TiCuAl2 (No. 44), uniaxially strained by +1.5% along [010] by SevenNet-0 (machine-learned potential) → strain energy 0.531 meV/atom, uniaxial stress (tension positive) 0.780 GPa
Li3AuH4O4 (No. 8) by DFT-PBEsol → density 4.463 g/cm3, average nearest-neighbor distance 1.327 Å, lattice parameter along the a axis 10.56 Å, unit-cell parameter b 6.529 Å, c-axis length 3.084 Å, cell angle beta (conventional cell) 90.16 °
ordered Sn0.5Si0.5SSe (No. 5) by optB88-vdW → calculated energy gap 1.60 eV
Cs2Cu2Cl3Br3 (Cm) by DFT-PBE → net magnetic moment μ 0.20 μB per atom
cuprous oxide (No. 224), uniaxially strained by +4.5% along [110] by DFT-HSE06 → calculated Eg^dir 1.990 eV; vs measured: unstrained Cu2O (Pn-3m): band gap 2.2 eV (direct)
GaAlO3 (No. 155), -2.4% isotropic strain within the (11-20) plane by DFT-PBEsol → volume per atom 8.9 Å³/atom
tausonite (strontium titanate) by GW (G₀W₀@PBE) → calculated Eg^dir 3.736 eV; vs measured: smallest direct gap 3.75 eV (cubic perovskite)
WMoS3Te, sheet by WC (remark: doubtful) → CBM depth below vacuum 4.42 eV